Computed values

With TASK, we obtain for HfTeSe₄ in C2/m a calculated band gap Eg of 1.16 eV.

Calculations on Mg2Hg4Se3S3 in P1 with PET-OMAD-S (machine-learned potential) yield an incompressibility of 53 GPa.

With PBEsol, we obtain for Ba₄Ca₄Ga₃Sn in P1 an incompressibility of 22 GPa.

With r²SCAN, we obtain for W3VCN in Imm2 a maximum distance from C to its first-shell neighbors of 2.130 angstrom.

Calculations on Ti₃Nb₃C₄Si₂ in P3m1 with LDA yield a D(E) averaged from about 0.4 eV below to about 0.4 eV above EF of 0.383 states/eV per atom.

Calculations on Zr₂RhNiCu₂Al₂ in P-4m2 with SG4 yield a calculated band gap Eg of 0.00 eV.

Calculations on Mg₄HgZnO₆ in P-3m1 with r²SCAN yield a calculated minimum vertical band gap of 1.494 eV.

Calculations on AlPO₄ in P2₁ (-1.2% (001) biaxial strain) with HSE06 yield a calculated minimum vertical band gap of 7.403 eV, a total energy per atom referenced to zero strain of 0.464 meV atom⁻¹ and a mean in-plane stress (negative in compression) of -0.365 GPa.

Calculations on ZrTiCuIn in P4mm with HSE06 (remark: doubtful: it includes the strain energy of another functional's geometry) yield an E_form of -0.13 eV/atom.

With r²SCAN, we obtain for Rh₂IrAl₃ in P4/mmm a basal-plane ρe-ph at 300 K of 4.939 μΩ·cm, a phonon contribution to the c-axis resistivity at 300 K of 4.826 μΩ·cm, an EPC constant λ of 0.113 and an electron MFP at 300 K of 62.73 nm.

Calculations on LaAlPAs in Cm with HSE06 yield an E_form of -0.97 eV/atom.

With HSE06, we obtain for Li₂AgSn in Fm-3m (with the lattice vectors of Rh₂AgSn) a calculated band gap Eg of 0.00 eV.